Relaxed structures from a DFT study of Si3H8 adsorbed on Si-terminated NiSi2(111) precovered with 1.7 PF3 per nm²

They can include metastable forms and reference structures, such as a clean host or a free molecule. Learned potentials proposed many of the starting structures, and made any amorphous part.

A slab (F6H8Ni36P2Si75), relaxed in rev-vdW-DF2 with the first 54 atoms held:
127
Lattice="11.5344 0 0 -5.7672 9.9891 0 0 0 30" pbc="T T F"
Si 0 2.22 6
Si 3.845 2.22 6
Si 7.69 2.22 6
Si -1.922 5.55 6
Si 1.922 5.55 6
Si 5.767 5.55 6
Si -3.845 8.879 6
Si 0 8.879 6
Si 3.845 8.879 6
Ni 1.922 1.11 6.785
Ni 5.767 1.11 6.785
Ni 9.612 1.11 6.785
Ni 0 4.44 6.785
Ni 3.845 4.44 6.785
Ni 7.69 4.44 6.785
Ni -1.922 7.769 6.785
Ni 1.922 7.769 6.785
Ni 5.767 7.769 6.785
Si 0 0 7.57
Si 3.845 0 7.57
Si 7.69 0 7.57
Si -1.922 3.33 7.57
Si 1.922 3.33 7.57
Si 5.767 3.33 7.57
Si -3.845 6.659 7.57
Si 0 6.659 7.57
Si 3.845 6.659 7.57
Si 1.922 1.11 9.139
Si 5.767 1.11 9.139
Si 9.612 1.11 9.139
Si 0 4.44 9.139
Si 3.845 4.44 9.139
Si 7.69 4.44 9.139
Si -1.922 7.769 9.139
Si 1.922 7.769 9.139
Si 5.767 7.769 9.139
Ni 0 0 9.924
Ni 3.845 0 9.924
Ni 7.69 0 9.924
Ni -1.922 3.33 9.924
Ni 1.922 3.33 9.924
Ni 5.767 3.33 9.924
Ni -3.845 6.659 9.924
Ni 0 6.659 9.924
Ni 3.845 6.659 9.924
Si 0 2.22 10.709
Si 3.845 2.22 10.709
Si 7.69 2.22 10.709
Si -1.922 5.55 10.709
Si 1.922 5.55 10.709
Si 5.767 5.55 10.709
Si -3.845 8.879 10.709
Si 0 8.879 10.709
Si 3.845 8.879 10.709
Si -1.889 3.31 12.273
Si 1.955 3.311 12.276
Si 5.8 3.309 12.272
Si -3.815 6.64 12.278
Si 0.033 6.642 12.273
Si 3.877 6.642 12.272
Si -5.734 9.97 12.274
Si -1.888 9.969 12.274
Si 1.954 9.971 12.276
Ni 0.032 2.197 13.058
Ni 3.883 2.196 13.056
Ni 7.725 2.203 13.064
Ni -1.885 5.528 13.062
Ni 1.957 5.536 13.055
Ni 5.795 5.525 13.063
Ni -3.809 8.861 13.064
Ni 0.033 8.858 13.068
Ni 3.882 8.859 13.063
Si 1.96 1.094 13.847
Si 0.043 4.415 13.847
Si 5.809 1.087 13.853
Si 9.646 1.087 13.852
Si 3.872 4.412 13.854
Si 7.726 4.419 13.854
Si -1.885 7.747 13.859
Si 5.804 7.746 13.854
Si 1.96 7.753 13.855
Si 0.025 2.171 15.441
Si 3.932 2.165 15.436
Si 7.747 2.203 15.447
Si -1.83 5.497 15.443
Si 5.778 5.494 15.442
Si 1.973 5.56 15.435
Si 3.912 8.844 15.449
Si -3.791 8.892 15.446
Si 0.042 8.841 15.455
Ni 1.978 1.097 16.156
Ni 5.833 1.076 16.163
Ni 9.662 1.077 16.162
Ni 0.071 4.4 16.155
Ni 3.874 4.394 16.168
Ni 7.741 4.418 16.158
Ni -1.876 7.733 16.166
Ni 1.979 7.749 16.166
Ni 5.828 7.73 16.158
Si 1.974 3.297 16.819
Si -3.791 6.628 16.807
Si -1.868 3.308 16.931
Si 5.817 3.307 16.922
Si 0.052 6.622 16.937
Si 3.902 6.621 16.925
Si -5.707 9.955 16.934
Si -1.874 9.959 16.938
Si 1.981 9.962 16.859
P 1.76 3.182 19.168
P 7.693 6.621 19.155
H 0.156 8.904 19.243
H 7.921 2.223 19.269
H 4.018 8.99 19.272
F 0.491 2.45 19.73
F -2.657 5.924 19.914
F 6.476 5.92 19.859
F -3.861 8.004 19.899
F 2.879 2.445 19.988
F 1.678 4.524 19.98
H 5.679 2.438 20.19
H 3.09 6.942 20.202
Si 6.998 1.755 20.352
Si 3.154 8.427 20.357
Si 1.015 9.403 20.364
H 0.341 9.015 21.648
H 7.586 2.171 21.665
H 3.806 8.736 21.669

A slab (F6H8Ni36P2Si75), relaxed in rev-vdW-DF2 with the first 54 atoms held:
127
Lattice="11.5344 0 0 -5.7672 9.9891 0 0 0 30" pbc="T T F"
Si 0 2.22 6
Si 3.845 2.22 6
Si 7.69 2.22 6
Si -1.922 5.55 6
Si 1.922 5.55 6
Si 5.767 5.55 6
Si -3.845 8.879 6
Si 0 8.879 6
Si 3.845 8.879 6
Ni 1.922 1.11 6.785
Ni 5.767 1.11 6.785
Ni 9.612 1.11 6.785
Ni 0 4.44 6.785
Ni 3.845 4.44 6.785
Ni 7.69 4.44 6.785
Ni -1.922 7.769 6.785
Ni 1.922 7.769 6.785
Ni 5.767 7.769 6.785
Si 0 0 7.57
Si 3.845 0 7.57
Si 7.69 0 7.57
Si -1.922 3.33 7.57
Si 1.922 3.33 7.57
Si 5.767 3.33 7.57
Si -3.845 6.659 7.57
Si 0 6.659 7.57
Si 3.845 6.659 7.57
Si 1.922 1.11 9.139
Si 5.767 1.11 9.139
Si 9.612 1.11 9.139
Si 0 4.44 9.139
Si 3.845 4.44 9.139
Si 7.69 4.44 9.139
Si -1.922 7.769 9.139
Si 1.922 7.769 9.139
Si 5.767 7.769 9.139
Ni 0 0 9.924
Ni 3.845 0 9.924
Ni 7.69 0 9.924
Ni -1.922 3.33 9.924
Ni 1.922 3.33 9.924
Ni 5.767 3.33 9.924
Ni -3.845 6.659 9.924
Ni 0 6.659 9.924
Ni 3.845 6.659 9.924
Si 0 2.22 10.709
Si 3.845 2.22 10.709
Si 7.69 2.22 10.709
Si -1.922 5.55 10.709
Si 1.922 5.55 10.709
Si 5.767 5.55 10.709
Si -3.845 8.879 10.709
Si 0 8.879 10.709
Si 3.845 8.879 10.709
Si -1.89 3.312 12.273
Si 1.954 3.312 12.272
Si 5.797 3.31 12.278
Si -3.811 6.639 12.274
Si 0.032 6.641 12.276
Si 3.878 6.64 12.274
Si -5.735 9.971 12.276
Si -1.889 9.968 12.272
Si 1.956 9.97 12.274
Ni 0.035 2.206 13.055
Ni 3.873 2.195 13.063
Ni 7.726 2.199 13.062
Ni -1.889 5.528 13.068
Ni 1.96 5.529 13.063
Ni 5.803 5.531 13.064
Ni -3.806 8.855 13.056
Ni 0.035 8.861 13.063
Ni 3.877 8.856 13.058
Si 9.655 1.085 13.847
Si 5.805 7.753 13.848
Si 1.95 1.082 13.854
Si 5.804 1.089 13.853
Si 0.038 4.423 13.855
Si 3.882 4.416 13.854
Si 7.727 4.417 13.859
Si -1.881 7.746 13.853
Si 1.956 7.746 13.852
Si 0.051 2.23 15.435
Si 3.856 2.164 15.442
Si 7.781 2.168 15.443
Si 1.99 5.514 15.449
Si 5.822 5.562 15.446
Si -3.757 8.824 15.436
Si 3.87 8.83 15.441
Si 0.057 8.862 15.447
Si -1.879 5.511 15.455
Ni 1.952 1.063 16.168
Ni 5.818 1.088 16.157
Ni 9.683 1.071 16.155
Ni 0.058 4.418 16.166
Ni 3.906 4.4 16.158
Ni 7.737 4.403 16.166
Ni -1.856 7.735 16.163
Ni 1.973 7.736 16.162
Ni 5.824 7.757 16.157
Si 5.821 3.297 16.806
Si -5.716 9.956 16.819
Si -1.87 3.293 16.937
Si 1.98 3.291 16.925
Si -3.797 6.629 16.939
Si 0.059 6.632 16.86
Si 3.906 6.625 16.935
Si -1.873 9.966 16.922
Si 1.976 9.967 16.93
P 5.787 3.27 19.154
H -1.766 5.569 19.244
P 5.598 9.846 19.169
H 2.097 5.662 19.273
H 0.228 8.881 19.27
F 4.326 9.116 19.727
F 4.58 2.554 19.86
F 6.982 2.572 19.896
F 5.765 4.644 19.913
F -0.255 1.201 19.977
F -4.822 9.11 19.996
H 1.172 3.612 20.202
H -2.016 9.093 20.186
Si 1.233 5.098 20.357
Si -0.907 6.071 20.364
Si -0.695 8.412 20.351
H -1.579 5.682 21.649
H 1.884 5.407 21.669
H -0.11 8.83 21.665

A slab (F6H8Ni36P2Si75), relaxed in rev-vdW-DF2 with the first 54 atoms held:
127
Lattice="11.5344 0 0 -5.7672 9.9891 0 0 0 30" pbc="T T F"
Si 0 2.22 6
Si 3.845 2.22 6
Si 7.69 2.22 6
Si -1.922 5.55 6
Si 1.922 5.55 6
Si 5.767 5.55 6
Si -3.845 8.879 6
Si 0 8.879 6
Si 3.845 8.879 6
Ni 1.922 1.11 6.785
Ni 5.767 1.11 6.785
Ni 9.612 1.11 6.785
Ni 0 4.44 6.785
Ni 3.845 4.44 6.785
Ni 7.69 4.44 6.785
Ni -1.922 7.769 6.785
Ni 1.922 7.769 6.785
Ni 5.767 7.769 6.785
Si 0 0 7.57
Si 3.845 0 7.57
Si 7.69 0 7.57
Si -1.922 3.33 7.57
Si 1.922 3.33 7.57
Si 5.767 3.33 7.57
Si -3.845 6.659 7.57
Si 0 6.659 7.57
Si 3.845 6.659 7.57
Si 1.922 1.11 9.139
Si 5.767 1.11 9.139
Si 9.612 1.11 9.139
Si 0 4.44 9.139
Si 3.845 4.44 9.139
Si 7.69 4.44 9.139
Si -1.922 7.769 9.139
Si 1.922 7.769 9.139
Si 5.767 7.769 9.139
Ni 0 0 9.924
Ni 3.845 0 9.924
Ni 7.69 0 9.924
Ni -1.922 3.33 9.924
Ni 1.922 3.33 9.924
Ni 5.767 3.33 9.924
Ni -3.845 6.659 9.924
Ni 0 6.659 9.924
Ni 3.845 6.659 9.924
Si 0 2.22 10.709
Si 3.845 2.22 10.709
Si 7.69 2.22 10.709
Si -1.922 5.55 10.709
Si 1.922 5.55 10.709
Si 5.767 5.55 10.709
Si -3.845 8.879 10.709
Si 0 8.879 10.709
Si 3.845 8.879 10.709
Si -1.891 3.31 12.274
Si 1.956 3.311 12.272
Si 5.798 3.311 12.276
Si -3.812 6.638 12.274
Si 0.032 6.641 12.276
Si 3.879 6.639 12.274
Si -5.734 9.971 12.278
Si -1.889 9.971 12.272
Si 1.955 9.972 12.273
Ni 0.037 2.204 13.063
Ni 3.875 2.198 13.066
Ni 7.725 2.2 13.065
Ni -1.892 5.525 13.058
Ni 1.962 5.527 13.056
Ni 5.802 5.53 13.066
Ni -3.805 8.857 13.061
Ni 0.036 8.866 13.055
Ni 3.877 8.857 13.061
Si 0.039 4.425 13.849
Si -1.877 7.744 13.848
Si 1.954 7.744 13.846
Si 1.959 1.086 13.859
Si 5.803 1.094 13.855
Si 9.649 1.089 13.851
Si 3.886 4.415 13.853
Si 7.722 4.416 13.857
Si 5.805 7.748 13.851
Si 0.055 2.235 15.444
Si -1.903 5.497 15.44
Si 2.012 5.498 15.437
Si -3.749 8.825 15.441
Si 3.862 8.826 15.441
Si 0.055 8.89 15.436
Si 3.886 2.181 15.451
Si 7.753 2.183 15.454
Si 5.822 5.529 15.453
Ni 1.968 1.072 16.168
Ni 5.819 1.088 16.165
Ni 9.675 1.074 16.152
Ni 0.057 4.429 16.158
Ni 3.908 4.402 16.162
Ni 7.736 4.404 16.169
Ni -1.847 7.728 16.158
Ni 1.959 7.727 16.154
Ni 5.824 7.747 16.152
Si 0.056 6.628 16.81
Si -5.714 9.956 16.805
Si -1.86 3.297 16.935
Si 1.97 3.296 16.934
Si 5.818 3.298 16.873
Si -3.787 6.638 16.932
Si 3.896 6.638 16.928
Si -1.872 9.952 16.933
Si 1.981 9.951 16.93
H 7.985 2.155 19.129
H 5.917 5.756 19.123
P 5.693 9.907 19.148
P 0.053 6.616 19.162
F 4.449 9.187 19.777
F -0.129 1.282 19.925
F -1.153 5.917 19.885
F 1.251 5.915 19.895
F 0.052 7.997 19.909
F -4.689 9.194 19.942
H 4.084 4.516 20.146
H 5.996 1.194 20.158
Si 7.286 1.898 20.427
Si 5.339 5.281 20.42
H 4.996 6.482 21.245
H 8.154 1.003 21.256
Si 6.898 3.929 21.536
H 8.192 4.673 21.673
H 6.393 3.64 22.917
